Computed values

[vdW-DF2] MgZn3Se2Te2 in P3m1 (remark: doubtful: the gap is so narrow that the bands may be inverted): mean electron effective mass = 0.06 m_e
[r2SCAN] ordered In0.5Al0.5P0.5Sb0.5 in Pm: mean electron effective mass = 0.12 m_e
[r2SCAN+D4] LiCuAl2Se4 in I-4: mean electron effective mass = 0.20 m_e
[mTASK] BaInGeH in P3m1: mean electron effective mass = 0.06 m_e
[vdW-DF3-opt2] AgZn2GaS4 in I-42m: mean electron effective mass = 0.15 m_e
[PBEsol] K2AuAs in Cmcm: mean electron effective mass = 0.27 m_e
[HSEsol] BePb3S2Te2 in R3m: mean electron effective mass = 0.65 m_e
[SG4] TlAl3P4 in P3m1: mean electron effective mass = 0.37 m_e